Computed values

Au4In3Sn3 in P3m1, no. 156, Pt(Au) center (site 4 of 4), doped with 25% platinum by r²SCAN => a-axis lattice constant 4.459 angstrom, c-axis length 13.37 angstrom, average distance from the dopant site to its 8 nearest neighbors 2.776 angstrom, per-atom volume change ΔV/V_0 -2.734 %